Calculated properties

compound, space group, case, theory, result
tetragonal Ba4Y3Pb4 intermetallic, "P-42m, No. 111", -, PBE, density 6.03 g/cm³; energy above competing phases 130 meV/atom; cohesive energy 3.35 eV/atom; states at Fermi level 0.76 per eV per atom
orthorhombic HfPtPb intermetallic, "Cmcm, No. 63", -, r2SCAN+rVV10, density 13.64 g/cm³; energy above competing phases 249 meV/atom; cohesive energy 5.86 eV/atom; states at Fermi level 0.54 per eV per atom
Tc2P3, C2/m, -, r²SCAN, density 6.69 g/cm³; energy above competing phases -6 meV/atom; cohesive energy 5.13 eV/atom; states at Fermi level 0.27 per eV per atom
ThCu2Sn2, I4/mmm, no spin, r2SCAN+rVV10, density 9.55 g/cm³; cohesive energy 4.66 eV/atom; states at Fermi level 0.335 per eV per atom